First-principles data

Within r²SCAN on HSE06 geometries, the F-La pair (F_O–La_Al) in alpha-Al2O3 in R-3c (charge 0, spin 1/2, about C1 symmetry, nucleus: O with 4 Al at 1.86 to 1.98 Å, 1.9 Å from the atom with the most spin) (remark: this charge is never the stable one; in a test radical the isotropic part was over 25% off the all-electron value) is found to have an isotropic hyperfine interaction with the oxygen-17 nucleus of -59.8 MHz and a ¹⁷O dipolar hyperfine coupling T (A∥ = a_iso + 2T) of -4.30 MHz.
Within DD-PBE0 on HSE06 geometries, the C-F pair (C_O–F_O) in bixbyite In2O3 (charge 0, spin 1/2, about C1 symmetry, nucleus: O with 4 In at 2.14 to 2.33 Å, 2.79 Å from the atom with the most spin) (remark: this charge is never the stable one) is found to have an isotropic hyperfine interaction with the oxygen-17 nucleus of -43.3 MHz, a ¹⁷O dipolar hyperfine coupling T (A∥ = a_iso + 2T) of -15.7 MHz, a nuclear quadrupole coupling constant of ¹⁷O of 2.49 MHz and a site spin magnetisation (Voronoi-cell integration) of 0.093 electrons.
Within PBEsol on HSE06 geometries, Pt incorporated on the Ga sublattice in β-Ga2O3 in C2/m (charge 0, spin 1/2, on the Ga site with 6 O at a mean 2.00 Å, about C1 symmetry, nucleus: O with 2 Ga at 1.84 to 1.95 Å and 1 Pt at 2.02 Å, 2.02 Å from the atom with the most spin) is found to have an isotropic hyperfine interaction with the oxygen-17 nucleus of -11.0 MHz, a ¹⁷O dipolar hyperfine coupling T (A∥ = a_iso + 2T) of -3.14 MHz, a nuclear quadrupole coupling constant of ¹⁷O of 6.86 MHz and a site spin magnetisation (Voronoi-cell integration) of 0.018 electrons.
The Al-P pair (Al_Si–P_Si) in Hf1 O4 Si1 in I41/amd (charge -1, spin 1/2, about C1 symmetry, nucleus: O with 1 P at 1.60 Å and 2 Hf at 2.24 to 2.27 Å, 1.6 Å from the atom with the most spin) was studied in hybrid DFT (HSE06) (remark: this charge is never the stable one), where its isotropic hyperfine interaction with the oxygen-17 nucleus equals -15.4 MHz, its ¹⁷O dipolar hyperfine coupling T (A∥ = a_iso + 2T) equals -3.88 MHz, its nuclear quadrupole coupling constant of ¹⁷O equals -5.97 MHz, its η_Q equals 0.40, its site spin magnetisation (Voronoi-cell integration) equals 0.023 electrons and its PAW-sphere s spin population of the atom equals 0.002 electrons.
Si on Hf's site next to Ti on Hf's site in HfO2 in Pca21 (charge -3, spin 3/2, about C1 symmetry, nucleus: O with 1 Si at 1.67 Å, 1 Hf at 2.11 Å and 1 Ti at 2.20 Å, 2.2 Å from the atom with the most spin) was studied in hybrid DFT (HSE06) (remark: a state with opposed spins is lower; the ground state is unsure; the electron may be partly the host's own), where its isotropic hyperfine interaction with the oxygen-17 nucleus equals -13.5 MHz, its ¹⁷O dipolar hyperfine coupling T (A∥ = a_iso + 2T) equals -2.98 MHz, its site spin magnetisation (Voronoi-cell integration) equals 0.090 electrons, its PAW-sphere s spin population of the atom equals 0.004 electrons and its spin-up minus spin-down p occupation in the atom's PAW sphere equals 0.041 electrons.
Zn on Sn's site next to a vacancy of O in rutile SnO2 in P42/mnm (charge +1, spin 1/2, about Cs symmetry, nucleus: O with 2 Sn at 2.15 to 2.17 Å and 1 Zn at 2.30 Å, with the most spin) was studied in hybrid DFT (HSE06), where its isotropic hyperfine interaction with the oxygen-17 nucleus equals -51.4 MHz, its ¹⁷O dipolar hyperfine coupling T (A∥ = a_iso + 2T) equals -134 MHz, its nuclear quadrupole coupling constant of ¹⁷O equals -13.9 MHz, its η_Q equals 0.38, its site spin magnetisation (Voronoi-cell integration) equals 0.922 electrons and its PAW-sphere s spin population of the atom equals 0.013 electrons.
Within r²SCAN on HSE06 geometries, the N-Ti pair (N_O–Ti_Mg) in Mg1 O1 in Fm-3m (charge -1, spin 1, about C2 symmetry, nucleus: O with 6 Mg at 2.06 to 2.14 Å, 4.71 Å from the atom with the most spin, mean of 2 alike) (remark: in a test radical the isotropic part was over 25% off the all-electron value) is found to have an isotropic hyperfine interaction with the oxygen-17 nucleus of -1.30 MHz and a ¹⁷O dipolar hyperfine coupling T (A∥ = a_iso + 2T) of -0.17 MHz.
The Ga-F pair (Ga_Zr–F_i) in monoclinic ZrO2 (charge -1, spin 1/2, about C1 symmetry, nucleus: O with 3 Zr at 2.05 to 2.11 Å, 4.59 Å from the atom with the most spin) was studied in hybrid DFT (HSE06) (remark: this charge is never the stable one), where its isotropic hyperfine interaction with the oxygen-17 nucleus equals -4.24 MHz, its ¹⁷O dipolar hyperfine coupling T (A∥ = a_iso + 2T) equals -2.90 MHz, its nuclear quadrupole coupling constant of ¹⁷O equals -0.81 MHz, its η_Q equals 0.28, its site spin magnetisation (Voronoi-cell integration) equals 0.016 electrons and its PAW-sphere s spin population of the atom equals 0.001 electrons.
Within hybrid DFT (HSE06), the La-N pair (La_Hf–N_O) in ordered Hf0.5Zr0.5O2 in Pc (polar orthorhombic phase, Hf and Zr in alternate (001) planes, charge +1, spin 1/2, on the O site with 2 Hf and 2 Zr at a mean 2.19 Å, about C1 symmetry, nucleus: O with 2 Hf at 2.11 to 2.25 Å and 2 Zr at 2.16 to 2.38 Å, 2.63 Å from the atom with the most spin) (remark: this charge is never the stable one) is found to have an isotropic hyperfine interaction with the oxygen-17 nucleus of -2.96 MHz, a ¹⁷O dipolar hyperfine coupling T (A∥ = a_iso + 2T) of -2.88 MHz, a nuclear quadrupole coupling constant of ¹⁷O of 1.10 MHz, a η_Q of 0.88, a site spin magnetisation (Voronoi-cell integration) of 0.015 electrons and a spin-up minus spin-down p occupation in the atom's PAW sphere of 0.013 electrons.
Within r²SCAN on HSE06 geometries, S on O's site next to interstitial F in alpha-quartz SiO2 in P3221 (charge 0, spin 1/2, about C1 symmetry, nucleus: O with 2 Si at 1.61 Å, 3.26 Å from the atom with the most spin) (remark: in a test radical the isotropic part was over 25% off the all-electron value) is found to have an isotropic hyperfine interaction with the oxygen-17 nucleus of -3.91 MHz and a ¹⁷O dipolar hyperfine coupling T (A∥ = a_iso + 2T) of -1.24 MHz.
Within hybrid DFT (HSE06), vanadium incorporated on the Ti sublattice in tetragonal SrTiO3 (charge -1, spin 1, about C1 symmetry, nucleus: O with 1 Ti at 1.92 Å, 1 V at 1.97 Å and 3 Sr at 2.66 to 2.84 Å, 1.97 Å from the atom with the most spin) (remark: some of the distortion may be the host's own) is found to have an isotropic hyperfine interaction with the oxygen-17 nucleus of 3.55 MHz, a ¹⁷O dipolar hyperfine coupling T (A∥ = a_iso + 2T) of -1.46 MHz, a nuclear quadrupole coupling constant of ¹⁷O of -1.34 MHz, a η_Q of 0.65, a site spin magnetisation (Voronoi-cell integration) of 0.009 electrons and a PAW-sphere s spin population of the atom of -0.001 electrons.
Within DD-PBE0 on HSE06 geometries, the Ge-Ge pair (Ge_Y–Ge_Y) in bixbyite Y2O3 (charge -1, spin 1/2, on the Y site with 6 O at a mean 2.28 Å and the Y site with 6 O at a mean 2.28 Å, about C1 symmetry, nucleus: O with 1 Ge at 1.78 Å and 2 Y at 2.22 to 2.50 Å, 1.78 Å from the atom with the most spin) (remark: this charge is never the stable one) is found to have an isotropic hyperfine interaction with the oxygen-17 nucleus of -49.7 MHz, a ¹⁷O dipolar hyperfine coupling T (A∥ = a_iso + 2T) of -18.1 MHz, a nuclear quadrupole coupling constant of ¹⁷O of -5.20 MHz and a site spin magnetisation (Voronoi-cell integration) of 0.102 electrons.
Within DD-PBE0 on HSE06 geometries, the vacancy-H pair (Va_Ge–H_i) in hexagonal GeO2 (charge 0, spin 1/2, about C1 symmetry, nucleus: O with 2 Ge at 1.74 to 1.75 Å, 2.9 Å from the atom with the most spin) is found to have an isotropic hyperfine interaction with the oxygen-17 nucleus of -7.88 MHz, a ¹⁷O dipolar hyperfine coupling T (A∥ = a_iso + 2T) of -2.22 MHz, a nuclear quadrupole coupling constant of ¹⁷O of -7.60 MHz and a site spin magnetisation (Voronoi-cell integration) of 0.011 electrons.
Within hybrid DFT (HSE06), Cr incorporated on the Si sublattice in sinoite (Si2N2O) (charge -1, spin 3/2, about C1 symmetry, nucleus: O with 1 Si at 1.59 Å and 1 Cr at 1.84 Å, 1.84 Å from the atom with the most spin) is found to have an isotropic hyperfine interaction with the oxygen-17 nucleus of -0.54 MHz, a ¹⁷O dipolar hyperfine coupling T (A∥ = a_iso + 2T) of -2.78 MHz, a nuclear quadrupole coupling constant of ¹⁷O of -2.96 MHz, a η_Q of 0.18, a site spin magnetisation (Voronoi-cell integration) of 0.061 electrons and a spin-up minus spin-down p occupation in the atom's PAW sphere of 0.025 electrons.